Q: What does r²SCAN+rVV10 give for Ga5B2N5P2 in #160?
A: The density of states N(E) averaged over approximately E_F ± 0.4 eV is 0.271 states/eV per atom.

Task: estimate the optB88-vdW result for Al2TiBa3O9 in #164.
Answer: density of states N(E) averaged over approximately E_F ± 0.4 eV 0.720 states/eV per atom

Q: What does rev-vdW-DF2 give for Re2W2S5Te3 in #156 (+2% biaxial strain parallel to (0001), zero out-of-plane strain)?
A: The density of states N(E) averaged over approximately E_F ± 0.4 eV is 0.404 states/eV per atom, the elastic strain energy is 10.09 meV per atom and the ⟨σ_∥⟩ (tension positive) is 3.869 GPa.

Task: estimate the LDA result for Al2Mg3Co6Si in #71 (under 3 GPa).
Answer: density of states N(E) averaged over approximately E_F ± 0.4 eV 0.707 states/eV per atom

Task: estimate the GGA-PBEsol result for V8Ga4BC3 in R3m (+1.6% biaxial strain in the (0001) plane, other dimensions held).
Answer: density of states N(E) averaged over approximately E_F ± 0.4 eV 0.556 states/eV per atom, elastic strain energy 7.080 meV per atom and ⟨σ_∥⟩ (tension positive) 6.250 GPa

Q: What does PBEsol+U give for Ga2ZnGd9 in #65?
A: The density of states N(E) averaged over approximately E_F ± 0.4 eV is 1.071 states/eV per atom, the spin polarisation in the vicinity of the Fermi level is 8.67 % and the maximum local spin moment is 7.747 μB.

Q: What does r²SCAN give for CuPd2CaSrGe3 in #1 (+1% [001] uniaxial strain)?
A: The density of states N(E) averaged over approximately E_F ± 0.4 eV is 0.519 states/eV per atom, the elastic strain energy is 0.323 meV per atom and the σ (uniaxial, tension positive) is 0.551 GPa.

Task: estimate the PBEsol+SOC result for Ni9CrSc2 in #123 (+0.5% [001] uniaxial strain).
Answer: density of states N(E) averaged over approximately E_F ± 0.4 eV 0.858 states/eV per atom, maximum local spin moment 1.158 μB and maximum on-site orbital magnetic moment (absolute value) 0.012 μB

Q: What does optPBE-vdW give for CuP2MoSe6 in #12?
A: The density of states N(E) averaged over approximately E_F ± 0.4 eV is 0.449 states/eV per atom, the spin polarisation in the vicinity of the Fermi level is -5.46 % and the maximum local spin moment is 0.311 μB.

Q: What does GGA-PBEsol give for IrFe2Rh6Ti3 in #12?
A: The density of states N(E) averaged over approximately E_F ± 0.4 eV is 0.971 states/eV per atom, the spin polarisation in the vicinity of the Fermi level is -17.82 % and the maximum local spin moment is 2.310 μB.

Task: estimate the r²SCAN+rVV10 result for ScGe3BiTe6 in #160 (under 4 GPa) (remark: doubtful: the average over energy may be far from the value at the Fermi level itself, and can even change the other way).
Answer: density of states N(E) averaged over approximately E_F ± 0.4 eV 0.291 states/eV per atom

Q: What does mBEEF give for Pb6Ge3Si5 in R3m?
A: The density of states N(E) averaged over approximately E_F ± 0.4 eV is 0.199 states/eV per atom.

Q: What does GGA-PBEsol give for Fe11Si in #65?
A: The density of states N(E) averaged over approximately E_F ± 0.4 eV is 0.886 states/eV per atom, the spin polarisation in the vicinity of the Fermi level is 16.67 % and the maximum local spin moment is 2.394 μB.

Q: What does HSE06 give for Zn4FeSc2Ge2 in #139 (↑↓↑↓ spin stacking of (001) planes)?
A: The density of states N(E) averaged over approximately E_F ± 0.4 eV is 0.289 states/eV per atom and the maximum local spin moment is 2.794 μB.

Q: What does LDA give for dizirconium silicide in #62 (+2.4% equibiaxial strain in (001))?
A: The density of states N(E) averaged over approximately E_F ± 0.4 eV is 0.973 states/eV per atom.

Task: estimate the r²SCAN result for In6PBi2Sb3 in #8 (ε = +3% along [001], all other strain components zero).
Answer: density of states N(E) averaged over approximately E_F ± 0.4 eV 0.081 states/eV per atom, elastic strain energy 6.766 meV per atom and σ (uniaxial, tension positive) 2.057 GPa